PET-OMat-S (machine-learned potential) run on Co5Pt2Ni intermetallic (space group R3m) (remark: without LO-TO splitting) finished: highest Γ-point phonon frequency = 276 cm-1
SevenNet-l3i5 (machine-learned potential) run on tantalum palladium silicide (Ta2PdSi2) (space group P4/mbm) (remark: without LO-TO splitting) finished: highest Γ-point phonon frequency = 464 cm-1